Calculated properties

gas-phase fragmentation of CF3CF=CH2 into CH2CFCF2 and atomic fluorine, parent molecule: 2,3,3,3-tetrafluoropropene / CCSD(T)//ωB97X-D3(BJ) (remark: not checked against measurements) / BDE(0 K): 5.06 eV
glassy AlN, reaction Al-N + H2 → Al-H + H-N of one molecule with one Al-N bond, at one 2.04 Å bond picked for a low transition state, with the attacked Al bonded to 4 N, and the leaving N to 4 Al at angles of 87°, 114° and 116° to the bond, with the molecule beside it, before it reacts / r²SCAN+rVV10 (remark: a learned potential made the glass) / distance between the attacked Al and the leaving N: 2.07 angstrom / Al–H distance (attacked atom to the molecule's attacking atom): 2.45 angstrom / interatomic distance between the reacting molecule's attacking H and the migrating H: 0.75 angstrom / N···H distance (leaving atom to transferred atom): 2.21 angstrom
COS adsorbed on hydroxylated α-quartz SiO2(0001) with 9.7 geminal OH groups per nm², coverage 0.70 per nm², intact / RPBE-D3//r²SCAN+rVV10 (remark: the same calculation in r2SCAN+rVV10 missed its lab check) / adsorption energy (negative if bound): -0.20 eV
monoclinic ZrO2, space group P21/c, with Ti substituted on 6.25% of the cation sublattice, clamped to the polar phase's (001) plane at -3% biaxial strain, in its own lowest orientation, one quasi-random Zr30Ti2O64 cell / r²SCAN+rVV10 / beta angle of the monoclinic unit cell: 97.4 degrees / cell volume per cation: 33.34 Å^3 / average biaxial film stress σf (compressive negative): -13.6 GPa
CH3CHOH(ads) → CH3CHO(ads) + H(ads) on the Ir(111) surface / r²SCAN+rVV10//rev-vdW-DF2 (remark: not checked against measurements) / ΔEr (each adsorbed species calculated separately): -0.05 eV
hydroxylated monoclinic HfO2(001), with 7.6 bridging OH per nm², after adsorbing 3.8 HF per nm², 1.05 nm² cell / r²SCAN+rVV10 (remark: from a provisional projection) / back-bond strength as mean ICOHP before modification, Hf–O bonds that stay intact at surface Hf bonding to 1 added F: -5.05 eV / avg. ICOHP (Hf–O back bonds, intact), after modification, surface Hf bound to 1 added F: -4.31 eV
the gas-phase dissociation Si(CF3)Cl⁺ → Si(CF3)⁺ (rearranged) + Cl / ωB97M-V//ωB97X-D3(BJ) (remark: not checked against measurements) / dissociation energy at 0 K: 1.44 eV
amorphous SiOCN with 11% H (modelled as Si40O40N18C10H14), one CH4 molecule, at one cell's lowest site, centred 2.79 Å from the nearest atom of the undisturbed glass, closest contact H to H 2.25 Å, at rest / r²SCAN+rVV10 (remark: the glass is a bond-switching model) / 13th highest harmonic eigenfrequency of the guest with the glass immobilised: 130 cm^-1 / 14th highest harmonic eigenfrequency of the guest with the glass immobilised: 90 cm^-1
Ru(0001) with a quarter monolayer of atomic oxygen adsorbed at hcp hollows in a (2×2) arrangement, Si atom (in C3H7ClSi; bonded to C and Cl, and to O and Ru of the surface) of reacted Si(nPr)Cl3 (split into C3H7ClSi (on O and Ru) and 2 × Cl (on Ru)), coverage 0.99 per nm² / r²SCAN+rVV10 (remark: other products may be lower) / r(Si-C): 1.86 angstrom / r(Si-Cl): 2.25 angstrom / Si–O bond length to the surface: 1.67 angstrom / Si–Ru bond length to the surface: 2.35 angstrom / height along the surface normal, measured from the adsorbate-free slab's topmost heavy atom: 0.9 angstrom
c-CH2CH2CH2CHCH on Ti5Si3(0001) with mixed Si/Ti termination / optB88-vdW//rev-vdW-DF2 (remark: the same calculation in rev-vdW-DF2 missed its lab check on binding energies; the program warned about an electronic state) / harmonic-oscillator adsorption free energy at 10 Pa, 200 °C: -0.61 eV / harmonic-oscillator adsorption free energy at 10 Pa, 300 °C: -0.33 eV / harmonic-oscillator adsorption free energy at 10 Pa, 400 °C: -0.05 eV
interstitial O in amorphous In-Ga-Zn-O with an In:Ga:Zn atomic ratio of 1:2:1, at a site where it rests at charge 0 as a peroxide ion, with O bonded to Zn at 2.04 Å, Zn at 2.04 Å, Zn at 2.05 Å, and O bonded to Ga at 2.01 Å, In at 2.20 Å / r2SCAN (remark: a learned potential made the glass; not checked against measurements, and a related check on crystals missed; a single hole may be bound too weakly; one site in one model; includes a lasting rearrangement of the glass) / effective correlation energy U_eff: -0.51 eV
gas-phase dissociative electron attachment e⁻ + CF2CFCF2 → CF2=C=CF2 + F⁻, parent molecule: pentafluoroallyl radical / B2GP-PLYP-D3(BJ)//ωB97X-D3(BJ) (remark: not checked against measurements) / 0 K thermochemical limit for the reaction: -0.75 eV
a shorted capacitor of wurtzite AlN (0001) between Cu(110) electrodes, 8 cation planes thick, fcc Cu strained to fit the film, abrupt single-domain model / PBEsol on r²SCAN+rVV10 geometries (remark: the same calculation in HSE06 missed its lab check) / φBn at the interface where P points from the electrode into the film: 3.21 eV / Φn (P pointing toward the interface): 2.11 eV / Φp (P pointing away from the interface): 0.97 eV / hole barrier Φh at the interface with positive bound polarization charge: 2.08 eV
an isolated pair of neutral Ba and Pt atoms, lowest electronic state found, head-on collision, by centre-of-mass energy / scalar-relativistic MP2 (remark: not checked against measurements) / minimum internuclear distance at a collision energy of 300 eV: 1.028 angstrom / minimum internuclear distance at a collision energy of 3000 eV: 0.572 angstrom
dinickel silicide (Ni2Si) (Pnma, #62), free-standing [010] NW (diameter 0.47 nm), 6 atoms per repeat, as Ni4Si2, 300 K, current along the wire / r2SCAN (remark: not checked against measurements) / ballistic conductance at -0.2 eV relative to the Fermi level: 3.91 G₀ / ballistic conductance at -0.1 eV relative to the Fermi level: 4.00 G₀ / ballistic conductance at +0.1 eV relative to the Fermi level: 4.00 G₀ / ballistic conductance at +0.2 eV relative to the Fermi level: 4.02 G₀
ZrCl4 adsorbed on fluorinated anatase TiO2(101), with 5.2 terminal F and 5.2 bridging F per nm², coverage 0.86 per nm², intact / r²SCAN+rVV10 / adsorbate charge state from Bader charge analysis (net charge, electron gain negative): 0.04 e / ΔE_vac on adsorption: 0.58 eV
the gas-phase ligand exchange PtCl2(CO)2 + SiH2Cl2 → PtHCl(CO)2 + SiHCl3 / transition-state theory with Eckart tunneling on PBE0-D3(BJ)//ωB97X-D3(BJ) (remark: not checked against measurements) / log10 of the bimolecular rate constant in cm³/(molecule·s) at 100 °C (high-pressure limit): -28.7 / log10 of the bimolecular rate constant in cm³/(molecule·s) at 200 °C (high-pressure limit): -25.9 / log10 of the bimolecular rate constant in cm³/(molecule·s) at 300 °C (high-pressure limit): -24.0 / log10 of the bimolecular rate constant in cm³/(molecule·s) at 400 °C (high-pressure limit): -22.7
amorphous Si3N4 with 4.3 NH2 and 4.3 NH per nm², RuO4 adsorbed on a full inhibitor layer of HCOOH (bound by HCOOH + NH2* → CHO2* + NH3; 4.3 per nm²), 1.16 nm² cell / transition-state theory on HSE06-D3(BJ)//r²SCAN+rVV10 (remark: not checked against measurements; one patch of a glass that a learned potential made; the slab has a lower form; with estimated vibrations) / Arrhenius Ea for molecular desorption at 250 °C: 0.40 eV / log10 of the rate coefficient for molecular desorption in s⁻¹ at 150 °C: 10.6 / log10 of the rate coefficient for molecular desorption in s⁻¹ at 250 °C: 11.5 / log10 of the rate coefficient for molecular desorption in s⁻¹ at 350 °C: 12.1
amorphous multicomponent oxide with In, Ga and Zn cations in a mole ratio of 5:1:6, Ga atom (bonded to 4 O at 1.83 to 1.90 Å), defect-free, quenched sample 3 / r2SCAN (remark: such values missed their lab check; a learned potential made the glass) / ⁷¹Ga C_Q: 17.0 MHz / EFG tensor asymmetry: 0.13
non-crystalline InGaZnO4, Zn atom (bonded to 5 O; to 4 O without the defect; 3.83 Å from the defect) at an O vacancy holding two H (charge 0; as two H on metals; the missing O was bonded to 1 Ga and 2 Zn; nearest metals Zn at 1.5 Å, Zn at 2.7 Å, Zn at 2.8 Å, Zn at 3.5 Å and Ga at 3.5 Å) / r2SCAN (remark: such values missed their lab check; a learned potential made the glass; the structure isn't a minimum in HSE06; includes a lasting rearrangement of the glass; the sign means little, as η is near 1) / ⁶⁷Zn quadrupolar coupling constant C_Q: -26.6 MHz / EFG tensor asymmetry: 0.95
TiI4 on the 2×1 reconstructed Si(100) surface terminated by one Cl per dimer atom, coverage 0.85 per nm², reacted: split into TiClI3 (with Cl from the surface, unbound) and I (on Si), 1 I-Ti bond opened / RPBE-D3//r²SCAN+rVV10 (remark: not checked against measurements; other products may be lower) / reactive adsorption energy relative to the gas-phase molecule (negative = exothermic): -0.53 eV
SiH(NMe2)3 adsorbed on hydroxylated monoclinic ZrO2(-111), with 4.5 bridging OH per nm², coverage 0.75 per nm², intact / rev-vdW-DF2//r²SCAN+rVV10 (remark: not checked against measurements; a bond of the surface opens) / adsorption energy (negative if bound): -1.06 eV
gaseous SO2Cl2⁻, doublet, anion of: sulfuryl chloride / ωB97X-D3(BJ) / zero-point energy EZP: 0.277 eV / lowest vibrational frequency in the harmonic approximation: 91 cm^-1 / max. harmonic vib. freq.: 1364 cm^-1
reaction OH* → H* + O* on Co/Si-terminated CoSi(100) precovered with 15.4 Si per nm², 1.17 nm² cell / RPBE//rev-vdW-DF2 (remark: the surface itself rearranges; the barrier may be too high, as the path starts above the reactants' lowest state) / intrinsic activation energy of the surface step, from the adsorbed reactant: 1.47 eV